Simulation summary

compound  space group  method  result
Ga2AlNSb2  Imm2  mBEEF  volume per atom 21.1 Å^3/atom
Ba₃Br₄I₄Sr  #6  DFT-PBEsol  mean high-frequency relative permittivity 4.346; directionally averaged long-wavelength refractive index 2.085